Relaxed structures from a DFT study of AsH3 adsorbed on fluorinated rutile TiO2(110), with 5.2 terminal F and 5.2 bridging F per nm²

They can include metastable forms and reference structures, such as a clean host or a free molecule. Learned potentials proposed many of the starting structures, and made any amorphous part.

A slab (AsF12H15O72Ti36), relaxed in r2SCAN+rVV10 with the first 54 atoms held:
136
Lattice="10.9719 0 0 3.3121 10.4601 0 0 0 28" pbc="T T F"
H 0.694 0.504 5
H 3.074 2.247 5
H 5.455 3.991 5
H 7.835 5.734 5
H 10.216 7.477 5
H 12.597 9.221 5
H 6.2 1.511 5.433
O 2.484 1.582 5.391
O 4.865 3.325 5.391
H 8.581 3.255 5.433
H 10.962 4.998 5.433
O 7.245 5.068 5.391
H 2.371 6.741 5.433
O 9.626 6.812 5.391
H 4.751 8.485 5.433
O 12.007 8.555 5.391
H 7.132 10.228 5.433
O 3.415 10.299 5.391
O 6.676 0.872 6.001
O 9.057 2.615 6.001
O 11.438 4.358 6.001
O 2.846 6.102 6.001
O 5.227 7.845 6.001
O 7.608 9.588 6.001
Ti 0 0 7.27
Ti 5.486 0 7.27
O 9.032 0.152 7.27
O 4.321 1.591 7.27
Ti 2.381 1.743 7.27
Ti 7.867 1.743 7.27
O 11.413 1.895 7.27
O 6.701 3.335 7.27
Ti 4.761 3.487 7.27
Ti 10.247 3.487 7.27
O 2.821 3.639 7.27
O 9.082 5.078 7.27
Ti 1.656 5.23 7.27
Ti 7.142 5.23 7.27
O 5.202 5.382 7.27
O 11.463 6.821 7.27
Ti 4.037 6.973 7.27
Ti 9.523 6.973 7.27
O 7.583 7.125 7.27
O 2.871 8.565 7.27
Ti 6.417 8.717 7.27
Ti 11.903 8.717 7.27
O 9.963 8.869 7.27
O 5.252 10.308 7.27
O 6.676 0.872 8.538
O 9.057 2.615 8.538
O 11.438 4.358 8.538
O 2.846 6.102 8.538
O 5.227 7.845 8.538
O 7.608 9.588 8.538
O 2.406 1.734 9.28
O 4.786 3.477 9.28
O 7.167 5.22 9.28
O 9.547 6.964 9.28
O 11.928 8.708 9.28
O 3.337 10.451 9.28
O 8.619 0.722 10.528
Ti 6.679 0.852 10.499
O 4.76 0.998 10.544
O 11 2.466 10.53
Ti 9.06 2.595 10.497
O 7.141 2.741 10.544
O 2.409 4.209 10.528
Ti 11.441 4.339 10.5
O 9.522 4.485 10.546
O 4.789 5.953 10.53
Ti 2.848 6.081 10.501
O 11.902 6.228 10.543
O 7.17 7.696 10.528
Ti 5.23 7.825 10.498
O 3.311 7.971 10.546
O 9.55 9.439 10.529
Ti 7.61 9.568 10.498
O 5.692 9.715 10.544
Ti 1.157 0.825 10.572
Ti 3.54 2.569 10.57
Ti 5.92 4.313 10.575
Ti 8.3 6.055 10.571
Ti 10.68 7.799 10.573
Ti 13.061 9.541 10.573
O 2.394 1.74 11.822
O 4.774 3.482 11.822
O 7.153 5.227 11.82
O 9.536 6.969 11.821
O 11.916 8.711 11.821
O 3.324 10.457 11.82
O 6.695 0.856 12.521
O 9.073 2.596 12.517
O 11.463 4.346 12.522
O 2.86 6.082 12.523
O 5.248 7.83 12.519
O 7.626 9.572 12.52
Ti 5.451 0.055 13.709
Ti 7.831 1.8 13.715
Ti 10.213 3.542 13.7
Ti 12.593 5.287 13.733
Ti 4.002 7.027 13.705
Ti 6.382 8.772 13.714
O 9.029 0.167 13.809
O 4.357 1.553 13.763
O 11.411 1.912 13.806
O 6.74 3.297 13.765
O 2.819 3.654 13.822
O 9.116 5.04 13.763
O 5.197 5.396 13.809
O 11.499 6.783 13.774
O 7.58 7.141 13.808
O 2.908 8.529 13.767
O 9.96 8.883 13.808
O 5.287 10.268 13.766
Ti 10.946 0.043 13.902
Ti 2.355 1.786 13.894
Ti 4.735 3.529 13.903
Ti 7.117 5.273 13.902
Ti 9.496 7.017 13.902
Ti 11.878 8.761 13.904
F 6.686 0.867 15.019
F 9.07 2.611 15.016
F 11.43 4.354 15.018
F 2.861 6.111 15.019
F 5.237 7.839 15.017
F 7.619 9.584 15.019
F 2.438 1.666 15.649
F 4.835 3.413 15.652
F 7.192 5.173 15.653
F 9.572 6.914 15.653
F 11.954 8.662 15.655
F 3.362 10.409 15.654
As 2.258 3.962 17.858
H 1.126 2.978 18.076
H 3.292 2.974 18.35
H 2.077 4.563 19.239

A slab (AsF12H15O72Ti36), relaxed in r2SCAN+rVV10 with the first 54 atoms held:
136
Lattice="10.9719 0 0 3.3121 10.4601 0 0 0 28" pbc="T T F"
H 0.694 0.504 5
H 3.074 2.247 5
H 5.455 3.991 5
H 7.835 5.734 5
H 10.216 7.477 5
H 12.597 9.221 5
H 6.2 1.511 5.433
O 2.484 1.582 5.391
O 4.865 3.325 5.391
H 8.581 3.255 5.433
H 10.962 4.998 5.433
O 7.245 5.068 5.391
H 2.371 6.741 5.433
O 9.626 6.812 5.391
H 4.751 8.485 5.433
O 12.007 8.555 5.391
H 7.132 10.228 5.433
O 3.415 10.299 5.391
O 6.676 0.872 6.001
O 9.057 2.615 6.001
O 11.438 4.358 6.001
O 2.846 6.102 6.001
O 5.227 7.845 6.001
O 7.608 9.588 6.001
Ti 0 0 7.27
Ti 5.486 0 7.27
O 9.032 0.152 7.27
O 4.321 1.591 7.27
Ti 2.381 1.743 7.27
Ti 7.867 1.743 7.27
O 11.413 1.895 7.27
O 6.701 3.335 7.27
Ti 4.761 3.487 7.27
Ti 10.247 3.487 7.27
O 2.821 3.639 7.27
O 9.082 5.078 7.27
Ti 1.656 5.23 7.27
Ti 7.142 5.23 7.27
O 5.202 5.382 7.27
O 11.463 6.821 7.27
Ti 4.037 6.973 7.27
Ti 9.523 6.973 7.27
O 7.583 7.125 7.27
O 2.871 8.565 7.27
Ti 6.417 8.717 7.27
Ti 11.903 8.717 7.27
O 9.963 8.869 7.27
O 5.252 10.308 7.27
O 6.676 0.872 8.538
O 9.057 2.615 8.538
O 11.438 4.358 8.538
O 2.846 6.102 8.538
O 5.227 7.845 8.538
O 7.608 9.588 8.538
O 2.404 1.736 9.28
O 4.785 3.479 9.28
O 7.165 5.223 9.28
O 9.546 6.965 9.28
O 11.927 8.71 9.28
O 3.336 10.453 9.28
O 8.618 0.724 10.533
Ti 6.676 0.854 10.5
O 4.759 1 10.539
O 10.999 2.467 10.53
Ti 9.058 2.596 10.497
O 7.14 2.742 10.542
O 2.408 4.211 10.531
Ti 11.439 4.34 10.498
O 9.521 4.486 10.541
O 4.788 5.954 10.53
Ti 2.847 6.085 10.498
O 11.901 6.23 10.541
O 7.17 7.698 10.532
Ti 5.229 7.826 10.496
O 3.31 7.973 10.54
O 9.55 9.441 10.53
Ti 7.61 9.571 10.499
O 5.691 9.716 10.543
Ti 1.157 0.826 10.572
Ti 3.538 2.572 10.571
Ti 5.918 4.314 10.574
Ti 8.3 6.057 10.57
Ti 10.68 7.801 10.573
Ti 13.06 9.543 10.573
O 2.395 1.738 11.821
O 4.774 3.482 11.822
O 7.155 5.223 11.82
O 9.536 6.969 11.821
O 11.915 8.712 11.821
O 3.326 10.454 11.82
O 6.681 0.861 12.523
O 9.072 2.608 12.519
O 11.45 4.35 12.521
O 2.859 6.093 12.52
O 5.237 7.835 12.517
O 7.626 9.588 12.522
Ti 5.451 0.057 13.733
Ti 7.829 1.802 13.704
Ti 10.21 3.546 13.715
Ti 12.591 5.288 13.709
Ti 4.001 7.03 13.713
Ti 6.38 8.777 13.701
O 9.027 0.171 13.798
O 4.355 1.559 13.793
O 11.405 1.915 13.8
O 6.731 3.3 13.774
O 2.814 3.659 13.798
O 9.115 5.044 13.775
O 5.196 5.404 13.798
O 11.495 6.788 13.774
O 7.576 7.144 13.795
O 2.904 8.531 13.774
O 9.957 8.889 13.807
O 5.287 10.276 13.771
Ti 10.943 0.047 13.9
Ti 2.35 1.792 13.896
Ti 4.732 3.533 13.903
Ti 7.112 5.278 13.899
Ti 9.493 7.021 13.901
Ti 11.877 8.764 13.903
F 6.703 0.867 15.018
F 9.065 2.611 15.017
F 11.448 4.355 15.019
F 2.856 6.097 15.019
F 5.238 7.844 15.015
F 7.611 9.566 15.017
F 2.405 1.709 15.653
F 4.793 3.476 15.658
F 7.181 5.188 15.651
F 9.56 6.93 15.653
F 11.945 8.674 15.654
F 3.357 10.416 15.652
As 4.488 0.87 17.895
H 3.205 0.09 18.094
H 3.84 2.163 18.337
H 4.965 0.55 19.299

A slab (AsF12H15O72Ti36), relaxed in r2SCAN+rVV10 with the first 54 atoms held:
136
Lattice="10.9719 0 0 3.3121 10.4601 0 0 0 28" pbc="T T F"
H 0.694 0.504 5
H 3.074 2.247 5
H 5.455 3.991 5
H 7.835 5.734 5
H 10.216 7.477 5
H 12.597 9.221 5
H 6.2 1.511 5.433
O 2.484 1.582 5.391
O 4.865 3.325 5.391
H 8.581 3.255 5.433
H 10.962 4.998 5.433
O 7.245 5.068 5.391
H 2.371 6.741 5.433
O 9.626 6.812 5.391
H 4.751 8.485 5.433
O 12.007 8.555 5.391
H 7.132 10.228 5.433
O 3.415 10.299 5.391
O 6.676 0.872 6.001
O 9.057 2.615 6.001
O 11.438 4.358 6.001
O 2.846 6.102 6.001
O 5.227 7.845 6.001
O 7.608 9.588 6.001
Ti 0 0 7.27
Ti 5.486 0 7.27
O 9.032 0.152 7.27
O 4.321 1.591 7.27
Ti 2.381 1.743 7.27
Ti 7.867 1.743 7.27
O 11.413 1.895 7.27
O 6.701 3.335 7.27
Ti 4.761 3.487 7.27
Ti 10.247 3.487 7.27
O 2.821 3.639 7.27
O 9.082 5.078 7.27
Ti 1.656 5.23 7.27
Ti 7.142 5.23 7.27
O 5.202 5.382 7.27
O 11.463 6.821 7.27
Ti 4.037 6.973 7.27
Ti 9.523 6.973 7.27
O 7.583 7.125 7.27
O 2.871 8.565 7.27
Ti 6.417 8.717 7.27
Ti 11.903 8.717 7.27
O 9.963 8.869 7.27
O 5.252 10.308 7.27
O 6.676 0.872 8.538
O 9.057 2.615 8.538
O 11.438 4.358 8.538
O 2.846 6.102 8.538
O 5.227 7.845 8.538
O 7.608 9.588 8.538
O 2.405 1.734 9.28
O 4.787 3.477 9.28
O 7.166 5.22 9.28
O 9.548 6.964 9.28
O 11.928 8.707 9.28
O 3.337 10.451 9.28
O 8.62 0.723 10.53
Ti 6.678 0.852 10.497
O 4.76 0.998 10.543
O 11 2.466 10.528
Ti 9.061 2.595 10.501
O 7.141 2.741 10.546
O 2.408 4.209 10.53
Ti 11.439 4.338 10.501
O 9.522 4.485 10.543
O 4.79 5.953 10.528
Ti 2.849 6.082 10.497
O 11.902 6.228 10.546
O 7.17 7.696 10.529
Ti 5.229 7.825 10.499
O 3.311 7.972 10.544
O 9.55 9.439 10.528
Ti 7.611 9.568 10.499
O 5.692 9.715 10.544
Ti 1.16 0.826 10.569
Ti 3.54 2.569 10.576
Ti 5.92 4.312 10.57
Ti 8.3 6.056 10.574
Ti 10.681 7.798 10.573
Ti 13.061 9.542 10.573
O 2.393 1.739 11.822
O 4.772 3.483 11.82
O 7.156 5.226 11.821
O 9.535 6.968 11.821
O 11.915 8.714 11.82
O 3.326 10.456 11.822
O 6.692 0.853 12.517
O 9.082 2.603 12.522
O 11.451 4.338 12.523
O 2.867 6.086 12.519
O 5.245 7.828 12.52
O 7.627 9.572 12.521
Ti 5.451 0.056 13.715
Ti 7.832 1.799 13.7
Ti 10.213 3.543 13.733
Ti 12.593 5.284 13.704
Ti 4.001 7.029 13.714
Ti 6.383 8.771 13.709
O 9.031 0.168 13.806
O 4.36 1.554 13.765
O 11.41 1.91 13.822
O 6.735 3.297 13.763
O 2.817 3.652 13.809
O 9.119 5.04 13.774
O 5.199 5.397 13.808
O 11.5 6.786 13.766
O 7.58 7.14 13.807
O 2.906 8.524 13.766
O 9.96 8.884 13.808
O 5.289 10.27 13.764
Ti 10.946 0.043 13.894
Ti 2.355 1.786 13.903
Ti 4.737 3.53 13.901
Ti 7.115 5.273 13.902
Ti 9.498 7.018 13.903
Ti 11.877 8.759 13.902
F 6.69 0.867 15.016
F 9.05 2.61 15.018
F 11.453 4.368 15.019
F 2.857 6.096 15.017
F 5.238 7.841 15.019
F 7.617 9.583 15.019
F 3.37 10.383 15.649
F 2.455 1.669 15.652
F 4.812 3.43 15.653
F 7.191 5.171 15.653
F 9.573 6.919 15.655
F 11.954 8.666 15.654
As 10.857 2.22 17.855
H 9.726 1.236 18.077
H 0.921 1.231 18.342
H 10.682 2.819 19.238

A slab (AsF12H15O72Ti36), relaxed in r2SCAN+rVV10 with the first 54 atoms held:
136
Lattice="10.9719 0 0 3.3121 10.4601 0 0 0 28" pbc="T T F"
H 0.694 0.504 5
H 3.074 2.247 5
H 5.455 3.991 5
H 7.835 5.734 5
H 10.216 7.477 5
H 12.597 9.221 5
H 6.2 1.511 5.433
O 2.484 1.582 5.391
O 4.865 3.325 5.391
H 8.581 3.255 5.433
H 10.962 4.998 5.433
O 7.245 5.068 5.391
H 2.371 6.741 5.433
O 9.626 6.812 5.391
H 4.751 8.485 5.433
O 12.007 8.555 5.391
H 7.132 10.228 5.433
O 3.415 10.299 5.391
O 6.676 0.872 6.001
O 9.057 2.615 6.001
O 11.438 4.358 6.001
O 2.846 6.102 6.001
O 5.227 7.845 6.001
O 7.608 9.588 6.001
Ti 0 0 7.27
Ti 5.486 0 7.27
O 9.032 0.152 7.27
O 4.321 1.591 7.27
Ti 2.381 1.743 7.27
Ti 7.867 1.743 7.27
O 11.413 1.895 7.27
O 6.701 3.335 7.27
Ti 4.761 3.487 7.27
Ti 10.247 3.487 7.27
O 2.821 3.639 7.27
O 9.082 5.078 7.27
Ti 1.656 5.23 7.27
Ti 7.142 5.23 7.27
O 5.202 5.382 7.27
O 11.463 6.821 7.27
Ti 4.037 6.973 7.27
Ti 9.523 6.973 7.27
O 7.583 7.125 7.27
O 2.871 8.565 7.27
Ti 6.417 8.717 7.27
Ti 11.903 8.717 7.27
O 9.963 8.869 7.27
O 5.252 10.308 7.27
O 6.676 0.872 8.538
O 9.057 2.615 8.538
O 11.438 4.358 8.538
O 2.846 6.102 8.538
O 5.227 7.845 8.538
O 7.608 9.588 8.538
O 2.406 1.734 9.28
O 4.786 3.477 9.28
O 7.167 5.22 9.28
O 9.547 6.964 9.28
O 11.928 8.708 9.28
O 3.337 10.45 9.28
O 8.619 0.722 10.528
Ti 6.679 0.852 10.498
O 4.76 0.998 10.544
O 11 2.466 10.53
Ti 9.06 2.595 10.498
O 7.141 2.741 10.544
O 2.409 4.209 10.528
Ti 11.441 4.339 10.501
O 9.522 4.485 10.546
O 4.789 5.952 10.53
Ti 2.848 6.08 10.5
O 11.902 6.228 10.543
O 7.17 7.696 10.528
Ti 5.23 7.825 10.497
O 3.311 7.971 10.546
O 9.551 9.439 10.529
Ti 7.611 9.568 10.499
O 5.692 9.715 10.544
Ti 1.157 0.825 10.574
Ti 3.539 2.567 10.571
Ti 5.921 4.313 10.572
Ti 8.301 6.055 10.573
Ti 10.681 7.799 10.573
Ti 13.061 9.541 10.572
O 2.394 1.739 11.822
O 4.774 3.482 11.822
O 7.153 5.226 11.82
O 9.536 6.968 11.821
O 11.916 8.711 11.821
O 3.324 10.457 11.82
O 6.696 0.856 12.52
O 9.074 2.597 12.519
O 11.461 4.346 12.523
O 2.859 6.08 12.522
O 5.249 7.83 12.518
O 7.626 9.571 12.521
Ti 5.452 0.055 13.709
Ti 7.833 1.799 13.714
Ti 10.214 3.542 13.705
Ti 12.592 5.285 13.733
Ti 4.002 7.028 13.7
Ti 6.382 8.772 13.715
O 9.029 0.167 13.808
O 4.357 1.553 13.763
O 11.411 1.911 13.809
O 6.74 3.297 13.766
O 2.819 3.653 13.822
O 9.116 5.04 13.767
O 5.197 5.396 13.806
O 11.499 6.782 13.775
O 7.58 7.14 13.808
O 2.908 8.529 13.763
O 9.961 8.883 13.807
O 5.287 10.267 13.765
Ti 10.947 0.042 13.902
Ti 2.356 1.786 13.902
Ti 4.737 3.529 13.895
Ti 7.117 5.273 13.902
Ti 9.496 7.016 13.903
Ti 11.879 8.761 13.902
F 6.686 0.867 15.019
F 9.069 2.61 15.017
F 11.434 4.353 15.019
F 2.862 6.113 15.018
F 5.236 7.838 15.016
F 7.619 9.584 15.019
F 4.83 3.416 15.65
F 2.441 1.658 15.652
F 7.187 5.175 15.654
F 9.57 6.918 15.655
F 11.956 8.661 15.653
F 3.363 10.403 15.653
As 2.696 4.272 17.859
H 3.977 5.05 18.081
H 3.324 2.984 18.341
H 2.18 4.617 19.243

A slab (AsF12H15O72Ti36), relaxed in r2SCAN+rVV10 with the first 54 atoms held:
136
Lattice="10.9719 0 0 3.3121 10.4601 0 0 0 28" pbc="T T F"
H 0.694 0.504 5
H 3.074 2.247 5
H 5.455 3.991 5
H 7.835 5.734 5
H 10.216 7.477 5
H 12.597 9.221 5
H 6.2 1.511 5.433
O 2.484 1.582 5.391
O 4.865 3.325 5.391
H 8.581 3.255 5.433
H 10.962 4.998 5.433
O 7.245 5.068 5.391
H 2.371 6.741 5.433
O 9.626 6.812 5.391
H 4.751 8.485 5.433
O 12.007 8.555 5.391
H 7.132 10.228 5.433
O 3.415 10.299 5.391
O 6.676 0.872 6.001
O 9.057 2.615 6.001
O 11.438 4.358 6.001
O 2.846 6.102 6.001
O 5.227 7.845 6.001
O 7.608 9.588 6.001
Ti 0 0 7.27
Ti 5.486 0 7.27
O 9.032 0.152 7.27
O 4.321 1.591 7.27
Ti 2.381 1.743 7.27
Ti 7.867 1.743 7.27
O 11.413 1.895 7.27
O 6.701 3.335 7.27
Ti 4.761 3.487 7.27
Ti 10.247 3.487 7.27
O 2.821 3.639 7.27
O 9.082 5.078 7.27
Ti 1.656 5.23 7.27
Ti 7.142 5.23 7.27
O 5.202 5.382 7.27
O 11.463 6.821 7.27
Ti 4.037 6.973 7.27
Ti 9.523 6.973 7.27
O 7.583 7.125 7.27
O 2.871 8.565 7.27
Ti 6.417 8.717 7.27
Ti 11.903 8.717 7.27
O 9.963 8.869 7.27
O 5.252 10.308 7.27
O 6.676 0.872 8.538
O 9.057 2.615 8.538
O 11.438 4.358 8.538
O 2.846 6.102 8.538
O 5.227 7.845 8.538
O 7.608 9.588 8.538
O 2.391 1.728 9.299
O 4.779 3.477 9.296
O 7.172 5.231 9.303
O 9.54 6.966 9.323
O 11.921 8.71 9.32
O 3.33 10.452 9.315
Ti 3.569 2.593 10.424
O 8.622 0.723 10.548
Ti 6.689 0.871 10.47
O 4.753 1.013 10.547
O 11.007 2.463 10.547
Ti 9.073 2.604 10.48
O 7.136 2.753 10.541
O 2.418 4.201 10.541
Ti 6.054 4.413 10.507
Ti 11.448 4.35 10.48
O 4.794 5.947 10.536
Ti 2.86 6.091 10.481
Ti 5.237 7.835 10.476
Ti 10.727 7.838 10.532
Ti 7.617 9.578 10.471
Ti 1.122 0.8 10.562
O 9.518 4.493 10.56
O 11.901 6.234 10.557
O 7.173 7.696 10.551
O 3.309 7.979 10.557
O 9.552 9.443 10.552
O 5.687 9.725 10.553
Ti 8.388 6.122 10.675
Ti 13.07 9.55 10.655
O 4.78 3.473 11.819
O 2.414 1.744 11.853
O 7.141 5.214 11.851
O 9.538 6.97 11.865
O 11.919 8.713 11.861
O 3.332 10.459 11.863
O 6.702 0.878 12.526
O 9.065 2.609 12.541
O 11.447 4.345 12.53
O 2.866 6.103 12.529
O 5.238 7.829 12.537
O 7.608 9.584 12.527
Ti 4.777 3.478 13.593
Ti 2.386 1.734 13.691
Ti 7.909 1.722 13.74
Ti 10.251 3.503 13.731
Ti 1.674 5.215 13.716
Ti 4.027 6.978 13.737
Ti 6.433 8.675 13.717
Ti 8.836 10.434 13.663
O 9.034 0.182 13.848
O 2.838 3.666 13.801
O 9.102 5.04 13.846
O 11.491 6.789 13.833
O 7.563 7.136 13.837
O 2.913 8.539 13.845
O 9.957 8.89 13.816
O 4.367 1.576 13.859
O 11.433 1.918 13.864
O 6.697 3.295 13.879
O 5.175 5.364 13.878
Ti 11.92 8.698 13.948
O 5.3 10.297 13.865
Ti 0.032 0.006 13.995
Ti 7.131 5.207 13.99
Ti 9.542 6.96 13.955
F 6.656 0.862 15.067
F 9.067 2.612 15.067
F 11.463 4.353 15.055
F 2.85 6.09 15.061
F 5.244 7.841 15.06
F 7.64 9.586 15.058
F 9.52 6.988 15.72
F 11.903 8.723 15.713
F 0.034 -0.001 15.761
F 2.55 1.887 15.761
F 7.134 5.21 15.758
F 4.527 3.32 15.955
H 4.31 0.547 16.405
As 4.167 1.928 16.94
H 5.448 2.177 17.7
H 3.115 2.195 17.955

A slab (AsF12H15O72Ti36, net moment 2 μB), relaxed in r2SCAN+rVV10 with the first 54 atoms held:
136
Lattice="10.9719 0 0 3.3121 10.4601 0 0 0 28" pbc="T T F"
H 0.694 0.504 5
H 3.074 2.247 5
H 5.455 3.991 5
H 7.835 5.734 5
H 10.216 7.477 5
H 12.597 9.221 5
H 6.2 1.511 5.433
O 2.484 1.582 5.391
O 4.865 3.325 5.391
H 8.581 3.255 5.433
H 10.962 4.998 5.433
O 7.245 5.068 5.391
H 2.371 6.741 5.433
O 9.626 6.812 5.391
H 4.751 8.485 5.433
O 12.007 8.555 5.391
H 7.132 10.228 5.433
O 3.415 10.299 5.391
O 6.676 0.872 6.001
O 9.057 2.615 6.001
O 11.438 4.358 6.001
O 2.846 6.102 6.001
O 5.227 7.845 6.001
O 7.608 9.588 6.001
Ti 0 0 7.27
Ti 5.486 0 7.27
O 9.032 0.152 7.27
O 4.321 1.591 7.27
Ti 2.381 1.743 7.27
Ti 7.867 1.743 7.27
O 11.413 1.895 7.27
O 6.701 3.335 7.27
Ti 4.761 3.487 7.27
Ti 10.247 3.487 7.27
O 2.821 3.639 7.27
O 9.082 5.078 7.27
Ti 1.656 5.23 7.27
Ti 7.142 5.23 7.27
O 5.202 5.382 7.27
O 11.463 6.821 7.27
Ti 4.037 6.973 7.27
Ti 9.523 6.973 7.27
O 7.583 7.125 7.27
O 2.871 8.565 7.27
Ti 6.417 8.717 7.27
Ti 11.903 8.717 7.27
O 9.963 8.869 7.27
O 5.252 10.308 7.27
O 6.676 0.872 8.538
O 9.057 2.615 8.538
O 11.438 4.358 8.538
O 2.846 6.102 8.538
O 5.227 7.845 8.538
O 7.608 9.588 8.538
O 2.391 1.728 9.3
O 4.779 3.478 9.297
O 7.172 5.231 9.304
O 9.54 6.967 9.325
O 11.921 8.71 9.321
O 3.33 10.453 9.317
Ti 3.569 2.594 10.424
Ti 6.688 0.871 10.461
O 4.752 1.013 10.548
O 11.006 2.464 10.548
Ti 9.072 2.603 10.471
O 7.136 2.754 10.543
O 2.417 4.202 10.543
Ti 6.055 4.413 10.509
Ti 11.447 4.351 10.471
O 4.794 5.947 10.537
Ti 2.859 6.091 10.471
Ti 5.236 7.835 10.467
Ti 10.726 7.839 10.534
Ti 7.616 9.578 10.461
O 8.622 0.724 10.55
Ti 1.122 0.8 10.563
O 9.518 4.493 10.562
O 11.901 6.234 10.559
O 7.172 7.696 10.553
O 3.308 7.979 10.558
O 9.551 9.444 10.554
O 5.686 9.725 10.554
Ti 8.388 6.122 10.675
Ti 13.07 9.55 10.655
O 4.779 3.473 11.821
O 0.019 -0.001 11.865
O 2.413 1.744 11.855
O 7.141 5.215 11.852
O 9.537 6.97 11.866
O 11.919 8.714 11.863
O 6.7 0.88 12.527
O 9.065 2.609 12.543
O 11.446 4.346 12.531
O 2.866 6.103 12.531
O 5.237 7.83 12.538
O 7.607 9.583 12.528
Ti 4.775 3.478 13.595
Ti 2.385 1.735 13.691
Ti 7.907 1.723 13.739
Ti 10.25 3.503 13.729
Ti 1.672 5.218 13.712
Ti 4.028 6.979 13.735
Ti 6.432 8.677 13.715
Ti 8.835 10.434 13.661
O 9.033 0.182 13.85
O 2.837 3.667 13.8
O 9.101 5.041 13.848
O 11.491 6.789 13.834
O 7.562 7.136 13.838
O 2.912 8.54 13.847
O 9.956 8.892 13.816
O 4.365 1.577 13.86
O 11.432 1.92 13.865
O 6.696 3.296 13.881
O 5.175 5.364 13.88
Ti 11.92 8.7 13.949
O 5.299 10.299 13.867
Ti 0.031 0.007 13.996
Ti 7.13 5.208 13.992
Ti 9.54 6.961 13.955
F 6.654 0.862 15.066
F 9.067 2.613 15.068
F 11.464 4.353 15.054
F 2.849 6.089 15.059
F 5.243 7.841 15.06
F 7.639 9.586 15.057
F 9.519 6.991 15.72
F 11.902 8.721 15.715
F 0.032 0.002 15.761
F 2.547 1.891 15.762
F 7.134 5.21 15.76
F 4.524 3.32 15.954
H 4.301 0.546 16.407
As 4.159 1.928 16.94
H 5.442 2.177 17.7
H 3.108 2.197 17.955
